First-principles data

Within a search for surface states (r²SCAN), Ba3WO6 (Fm-3m) (face: (1 1 0), atoms: as cut) is found to have a computed combined extension of occupied and unoccupied surface states into the gap of 2.68 eV, a computed intrusion of filled surface bands into the bulk gap of 2.05 eV and a computed band gap narrowing due to unoccupied surface states of 0.63 eV.